{"compound": "InGeCrF6", "space_group": "P3", "system": "-1.5% uniaxial strain along [11-20]", "method": "HSE06", "maximum site-projected spin moment [μ_B]": 2.576}
{"compound": "V6CoPd", "space_group": "Pm-3", "method": "r2SCAN", "electronic DOS in a window of about ±0.2 eV centered on the Fermi energy [states/eV per atom]": 1.286}
{"compound": "Hf2SnS4Se2", "space_group": "Cm", "method": "rVV10", "calculated bandgap [eV]": 0.33}
{"compound": "AgSc2AsSe2", "space_group": "I-4m2", "method": "r2SCAN", "electron effective mass m* [mₑ]": 1.16}